Calculated properties

| Compound | Case | Theory | Remark | O 1s XPS peak position on a binding-energy scale zeroed at the adsorbate-free surface's vacuum level and calibrated with one measured line [eV] | O 1s relative binding energy (substrate line set to zero) [eV] |
|---|---|---|---|---|---|
| low-cristobalite SiO$_{2}$ (101) facet terminated by single silanols at 4.9/nm² | surface O atom (bonded to H and Si, and to Hf of the adsorbate; level with the adsorbate-free surface's top heavy atom) beside the adsorbed product of the step Hf-O-H* + SiH3(NiPr2) → Hf-O-SiH3* + HNiPr2 (earlier: HfCl4 binds at O-H and loses Cl as HCl, then H2O replaces the grafted group's Cl with OH, releasing HCl (three times)), surface coverage 0.61 nm⁻² | PBEsol ΔSCF on r²SCAN+rVV10 geometries | its lab check passed, but had no case like this; the product may have lower forms | 539.58 | 1.64 |